formula & space group & case & method & remark & result \\
\hline
ScAl & Pm-3m, No. 221 & point defect In_{Sc} & r2SCAN & - & Bader charge on In -0.56 e; magnetic moment on the In atom 0 μ_B; relaxation volume 2.1 Å³; shortest In-Al interatomic distance 3.01 Å; shortest In-Sc interatomic distance 3.24 Å \\
an N vacancy near the interface of SiO2 on the polar faces of GaN & - & 5.9 Å into the GaN from interface 2, the N face, (000-1), of GaN against SiO2, at a site bonded to 4 Ga & HISS & one site in one model; the same calculation in HSE06 missed its lab check & effective correlation energy U (negative for negative-U behavior), charge state +1 2.63 eV; effective correlation energy U (negative for negative-U behavior), charge state 0 0.04 eV \\